Calculated properties

With RPBE on rescaled r2SCAN geometries, we obtain for a suspended (111)-oriented film, 3.01 nm in thickness, of RhAl (space group No. 221) (35 atomic layers, both faces Al-terminated) (remark: not checked against measurements) an excess energy over the bulk crystal (0 K, surplus atoms referred to Al metal) of 0.074 eV/atom and an excess energy per nominal surface area (0 K, surplus atoms referred to Al metal) of 1.32 J/m².
With PBE0-D3(BJ)//ωB97X-D3(BJ), we obtain for the gas-phase dissociation PdCp → Pd + Cp (remark: not checked against measurements; a structure keeps a stray imaginary mode) a bond dissociation energy at 0 K of 1.87 eV.
With ωB97X-D3(BJ), we obtain for gaseous CoCp(N2)⁺ (quartet, cation of: (cyclopentadienyl)(dinitrogen)cobalt) a Hirshfeld charge on the Co atom of 0.50 e, a Hirshfeld charge on the cyclopentadienyl ligand of 0.27 e, a Hirshfeld charge on the dinitrogen ligand of 0.23 e, a Hirshfeld spin population on the Co atom of 2.52, a Hirshfeld spin population on the cyclopentadienyl ligand of 0.44 and a Hirshfeld spin population on the dinitrogen ligand of 0.04.
Calculations on the reaction MoO2Cl2 → MoO2Cl* + Cl* at a full inhibitor layer of butanal (bound by butanal → C4H7O* + ½ H2; 3.8 per nm²), less one molecule per cell, on bare Ru(0001) slab (1.57 nm² cell) with optB88-vdW//r2SCAN+rVV10 (remark: not checked against measurements; the inhibitors move aside, over an unknown barrier) yield a reaction energy (from the separated reactants to the adsorbed products) of -2.71 eV.